Computed values

LiNiF6(11-23) slab (space group R-3, #148) by r2SCAN+U+rVV10 => surface energy γ 0.33 J m-2
Zr4BN(010) slab (space group Cmmm, #65) by DFT (r2SCAN) => surface energy γ 1.95 J m-2
Cu4CdZnGe2O8 (space group P2/c), (010) surface by DFT (r2SCAN) => surface energy γ 0.73 J m-2
Hf5Ta2N10 (space group C2/m), (100) surface by DFT (r2SCAN) => surface energy γ 1.02 J m-2
Sc3V6C8 (space group P31m), (2-1-12) surface by DFT (r2SCAN) => surface energy γ 1.63 J m-2
LaRuOsSi2(001) slab (space group P4/nmm, #129) by DFT (r2SCAN) => surface energy γ 1.53 J m-2
Na2LiBa4AgTe4F4(112) slab (space group P-4m2, #115) by r2SCAN+rVV10 (remark: may be polar) => surface energy γ 0.64 J m-2
Pd5Cu2Si(001) slab (space group Pbam, #55) by DFT (r2SCAN) => surface energy γ 1.61 J m-2
Nb3Ni2Si (space group Imma), (112) surface, no spin by DFT (r2SCAN) => surface energy γ 2.46 J m-2
Pr2ScGaO6(100) slab (space group P21/c, #14) by DFT (r2SCAN) => surface energy γ 1.45 J m-2
Th2MoTc2CoSi4(103) slab (space group Ibam, #72) by DFT (r2SCAN) => surface energy γ 1.74 J m-2
Ni5Pt3(10-1) slab (space group P2/m, #10) by DFT (r2SCAN) => surface energy γ 1.86 J m-2
Ca3SnO(10-14) slab (space group R-3m, #166) by DFT (r2SCAN) (remark: may be polar) => surface energy γ 1.00 J m-2
CdZnF4 (space group I41/a), (001) surface by DFT (r2SCAN) => surface energy γ 0.56 J m-2
KCuZrSe3(010) slab (space group Cmcm, #63) by DFT (r2SCAN) (remark: may be polar) => surface energy γ 0.67 J m-2
Y2PdSn6(150) slab (space group Cmmm, #65) by DFT (r2SCAN) => surface energy γ 0.88 J m-2